Simulation summary

ωB97M-V//ωB97X-D3(BJ) run on the gas-phase dissociation AlCl2(StBu)⁺ → AlCl2 + StBu⁺ (rearranged) (remark: not checked against measurements) finished: energy of dissociation at 0 K = 1.28 eV